## clean Ru(0001) surface, reaction Ta(NtBu)(NMe2)3 → Ta(NtBu)(NMe2)2* + NMe2* (Ta(NtBu)(NMe2)3 = (tert-butylimido)tris(dimethylamido)tantalum) at a full inhibitor layer of (dimethylamino)trimethylsilane (bound by SiMe3(NMe2) → SiC5H14N* + ½ H2; 1.9 per nm²), less one molecule per cell,, 1.57 nm² surface unit cell
r2SCAN+rVV10 results
remark: an unconfirmed saddle
Bader charge on the reacting Ta atom in the transition state: 2.31 e
Bader charge on the reacting N atom in the transition state: -1.15 e

## amorphous Ga-Zn mixed oxide with a molar Ga-to-Zn ratio of 5:1, O atom (bonded to 3 Ga; 2.94 Å from the defect) at interstitial H (charge +1; as a hydroxyl; nearest metals Ga at 2.4 Å, Zn at 2.4 Å, Ga at 2.6 Å, Ga at 3.1 Å and Ga at 3.2 Å)
r²SCAN results
remark: not checked against measurements; a learned potential made the glass; without the cell's charged background, about 0.2 eV higher per unit of positive charge; with the core hole its sign may differ
initial-state O 1s core-level binding energy shift relative to the O average in the defect-free film: 0.73 eV
initial-state O 1s core-level binding energy shift relative to the same atom in the defect-free structure: 0.16 eV